ZrScB4 (#191) by DFT-LDA → formation energy -1.02 eV per atom
YbAg2 (#227) by PET-OMat-S (machine-learned potential) → formation energy -0.21 eV per atom
ZrV2C2 (Immm) by GGA-PBEsol → formation energy -0.71 eV per atom
PuIn2 (#227) by GGA-PBEsol (remark: doubtful) → formation energy -0.26 eV per atom
BaAlCuS3 (#63) by r²SCAN → formation energy -1.35 eV per atom
Ga2GeSe5 (Cmcm) by DFT-LDA (remark: doubtful: it includes the strain energy of another functional's geometry) → formation energy -0.23 eV per atom
Cd2BeS2Se (#44) by DFT-LDA (remark: doubtful: it includes the strain energy of another functional's geometry) → formation energy -0.74 eV per atom
Ga3AlAs4 (#156) by DFT-LDA → formation energy -0.36 eV per atom
ScGa3Al3Sb7 (R3m) by PET-OMat-S+D3(BJ) (machine-learned potential) → formation energy -0.10 eV per atom
Sr2AuAl (#38) by mBEEF → formation energy -0.56 eV per atom
Au5Pd (#123) by GGA-PBEsol → formation energy -0.04 eV per atom
Na3BiAs6Se12 (#147) by HSE → formation energy -0.41 eV per atom
Hf4TaNbSe6Te6 (#1) by r2SCAN+rVV10 → formation energy -1.03 eV per atom
Cd3Be2S5 (Imm2) by PET-OMat-S (machine-learned potential) → formation energy -0.75 eV per atom
Cs4KCuO2S (#123) by WC (remark: doubtful: it includes the strain energy of another functional's geometry) → formation energy -1.04 eV per atom
Pd6AlSb (#65) by N12 (remark: doubtful: it includes the strain energy of another functional's geometry) → formation energy -0.57 eV per atom
SnGe3Pb10 (#160) by r²SCAN → formation energy 0.21 eV per atom
HfMoS3Te (P3m1) by MS-PBEl (remark: doubtful: it includes the strain energy of another functional's geometry) → formation energy -0.70 eV per atom
PdCu4In (#216) by DFT-LDA (remark: doubtful: it includes the strain energy of another functional's geometry) → formation energy -0.08 eV per atom
HgMnBr6 (#12) by SCAN+rVV10 → formation energy -0.76 eV per atom
La2Y4Li5Cd (#139) by GGA-PBEsol → formation energy 0.05 eV per atom
MnCo2Pt8 (C2/m) by MACE-MPA-0 (machine-learned potential) → formation energy -0.16 eV per atom
TiAu3 (Pmmn) by r²SCAN → formation energy -0.36 eV per atom
ZrNb2Mn (#123) by r²SCAN → formation energy 0.12 eV per atom
AsNi2GaO6 (#146) by GGA-PBEsol → formation energy -1.19 eV per atom
Ba3SrSn2O6 (#164) by DFT-LDA (remark: doubtful: it includes the strain energy of another functional's geometry) → formation energy -2.60 eV per atom
Ni6CoAl (P4/mmm) by SevenNet-l3i5 (machine-learned potential) → formation energy -0.21 eV per atom
In6Al2P3As5 (#160) by PET-OMat-S (machine-learned potential) → formation energy -0.28 eV per atom
VWS4 (#12) by rVV10 → formation energy -0.93 eV per atom
LiAgHgSiTe4 (#7) by GGA-PBEsol → formation energy -0.25 eV per atom
MgCd3ZnS3Se2 (P1), P1 order with 47% unlike pairs by HSE → formation energy -0.94 eV per atom
Mn3Fe7Ni2Pd2 (#99) by SevenNet-l3i5 (machine-learned potential) → formation energy -0.06 eV per atom